Within PBEsol, orthorhombic Mg3AsP (space group Cmme) (periodic 1/1 multilayer) is found to have an orientationally averaged effective hole mass (harmonic average) of 0.469 m_0, a G_Hill of 35.90 GPa, a Young's modulus (Voigt–Reuss–Hill average) of 88.56 GPa and a maximum zone-centre vibrational frequency of the computational cell of 370.4 cm⁻¹.